With PBEsol on HSE06 geometries, we obtain for the N–S complex (N_i–S_C) in 4H-SiC (space group #186) (4H polytype, charge 0, spin 1/2, on the hexagonal site of C, about C1 symmetry, nucleus: S with 1 N at 1.59 Å and 3 Si at 2.07 to 2.37 Å, part of the defect, 2.14 Å from the atom with the most spin) (remark: this charge is never the stable one; the isotropic part lacks core polarization) an isotropic hyperfine parameter a for ³³S of 33.9 MHz and a b(³³S) [A∥ = a + 2b] of 1.97 MHz. Calculations on S on N's site next to a vacancy of B in BN (space group F-43m) (charge -1, spin 1/2, about C3v symmetry, nucleus: S with 3 B at 1.84 Å, part of the defect and with the most spin) with r2SCAN on HSE06 geometries (remark: the isotropic part lacks core polarization) yield an isotropic hyperfine parameter a for ³³S of 421 MHz and a b(³³S) [A∥ = a + 2b] of 32.0 MHz. With DD-PBE0 on HSE06 geometries, we obtain for N on As's site next to S on As's site in zinc-blende GaAs (space group F-43m) (charge 0, spin 1/2, about Cs symmetry, nucleus: S with 4 Ga at 2.42 to 2.72 Å, part of the defect, 2.72 Å from the atom with the most spin) (remark: this charge is never the stable one; probably depends on the cell's size; the isotropic part lacks core polarization) an isotropic hyperfine parameter a for ³³S of 62.9 MHz and a b(³³S) [A∥ = a + 2b] of 2.21 MHz. Calculations on the S–Mg complex (S_C–Mg_C) in cubic diamond (C) (charge +1, spin 1/2, about C3v symmetry, nucleus: S with 3 C at 1.75 Å and 1 Mg at 2.16 Å, part of the defect, 2.52 Å from the atom with the most spin) with r2SCAN on HSE06 geometries (remark: the isotropic part lacks core polarization) yield an isotropic hyperfine parameter a for ³³S of 262 MHz and a b(³³S) [A∥ = a + 2b] of 14.9 MHz. With DD-PBE0 on HSE06 geometries, we obtain for the S–Al complex (S_O–Al_Si) in alpha-quartz SiO2 (space group #154) (charge +2, spin 1/2, about C1 symmetry, nucleus: S with 1 O at 1.58 Å and 1 Si at 2.35 Å, part of the defect and with the most spin) (remark: the isotropic part lacks core polarization) an isotropic hyperfine parameter a for ³³S of 49.4 MHz and a b(³³S) [A∥ = a + 2b] of 83.7 MHz. Calculations on the S–Li complex (S_O–Li_Ga) in beta-Ga2O3 (charge +1, spin 1/2, on the Ga site with 4 O at a mean 1.84 Å and the O site with 3 Ga at a mean 1.91 Å, about C1 symmetry, nucleus: S with 1 O at 1.59 Å, 1 Ga at 2.38 Å and 1 Li at 2.47 Å, part of the defect and with the most spin) with DD-PBE0 on HSE06 geometries (remark: this charge is never the stable one; the isotropic part lacks core polarization) yield an isotropic hyperfine parameter a for ³³S of 33.4 MHz and a b(³³S) [A∥ = a + 2b] of 74.0 MHz.